Q: What does PBE0 give for the aluminum-strontium pair (Al_Hf–Sr_Hf) in ferroelectric orthorhombic HfO2 (remark: the host may rearrange around Al_Hf–Sr_Hf(+3); the host may rearrange around Al_Hf(+1); the host may rearrange around Sr_Hf(+2))?
A: The Eb ((Al_Hf–Sr_Hf)^3+ from Al_Hf^1+ + Sr_Hf^2+, energy cost of separating the pair) is 0.82 eV.

Task: estimate the r2SCAN meta-GGA result for the yttrium-oxygen pair (Y_Al–O_i) in α-Al2O3 (remark: Y_Al–O_i(-2) is lower with its parts further apart).
Answer: Eb ((Y_Al–O_i)^2- from Y_Al^0 + O_i^2-, energy cost of separating the pair) 0.87 eV